tetragonal FeBi2 in I4/mcm, #140 by DFT (PBEsol) → polycrystalline shear wave velocity 1.496 km/s, elastic-constant Debye temperature T_D 178.2 K
tetragonal Sc4Ti2MgZnN2 in I4/mmm, #139 by HSE06 hybrid DFT → polycrystalline shear wave velocity 4.888 km/s, elastic-constant Debye temperature T_D 633.4 K
orthorhombic HgMg3Te2Se2 in Cmm2, #35 by MACE-MPA-0 (machine-learned potential) → polycrystalline shear wave velocity 1.789 km/s, elastic-constant Debye temperature T_D 189.0 K
triclinic Ba2Sr2Ti2Te7Se in P1, #1 by DFT (PBEsol) → polycrystalline shear wave velocity 1.441 km/s, elastic-constant Debye temperature T_D 148.0 K
tetragonal Sr4Ir4AlGaSi2 in I4mm, #107 by PET-MAD-S 1.6 (machine-learned potential) → polycrystalline shear wave velocity 2.425 km/s, elastic-constant Debye temperature T_D 277.4 K
monoclinic In3Al2GaP6 in C2/m, #12 by PET-OMAD-S (machine-learned potential) → polycrystalline shear wave velocity 3.160 km/s, elastic-constant Debye temperature T_D 397.7 K
InGaN2 in P-4m2 by DFT (PBEsol) → polycrystalline shear wave velocity 3.336 km/s, elastic-constant Debye temperature T_D 467.9 K
monoclinic MgZn2AsClI2 in Pm, #6 by PET-OMAD-S+D3(BJ) (machine-learned potential) → polycrystalline shear wave velocity 1.658 km/s, elastic-constant Debye temperature T_D 182.9 K
orthorhombic Cs2K2Cu3Ag in Pmm2, #25 by PET-OMAD-S (machine-learned potential) → polycrystalline shear wave velocity 1.145 km/s, elastic-constant Debye temperature T_D 116.4 K
monoclinic CsKScBiSe4 in P2/m, #10 by DFT (PBEsol) → polycrystalline shear wave velocity 2.066 km/s, elastic-constant Debye temperature T_D 222.0 K
triclinic ZnIn2S2Se2 in P1, #1 by DFT (PBEsol) → polycrystalline shear wave velocity 1.984 km/s, elastic-constant Debye temperature T_D 224.9 K
orthorhombic Li2SOH2 in Pmn21, #31 by DFT (PBEsol) → polycrystalline shear wave velocity 2.663 km/s, elastic-constant Debye temperature T_D 403.4 K